LDA gives V₂Ta₄C₃N₃ (No. 156) a formation energy of -0.87 eV/atom.
HSE predicts that K₂AuCuSe₂ (No. 12) ((010) biaxial strain, ε = -1.5%) has a length of lattice vector a of 14.79 Å, a b-axis lattice constant of 4.960 Å, a unit-cell edge length c of 5.201 Å, a ρ_calc of 4.323 g/cc, an average nearest-neighbor distance ⟨d_NN⟩ of 2.634 Å and a minimum first-shell coordination distance d_min of K of 3.253 Å.
GGA-PBEsol gives K₄Co₇O₁₆ (No. 4) a K_0 of 73 GPa.
PBEsol+D3 predicts that Na₂BaSiSe₄ (No. 121) has a volume per atom of 26.6 Å³/atom.
PET-OMat-S (machine-learned potential) predicts that Ag₄AuIn₃ (No. 10) has a lowest zone-centre optic mode frequency (negative when imaginary) of 35.29 cm⁻¹.
GAM gives Cs2InF5 (P4/mmm) (+0.75% biaxial strain in the (001) plane) a volume per atom of 25.3 Å³/atom.
HSE predicts that Ag₂Sb₂SeS₅ (No. 8) (under 3 GPa pressure) has a DOS near E_F (about ±0.2 eV) of 0.405 states/eV per atom.
MACE-MPA-0 (machine-learned potential) predicts that Pb₂Cd₂S₃Te (No. 99) has a formation energy of -0.40 eV/atom.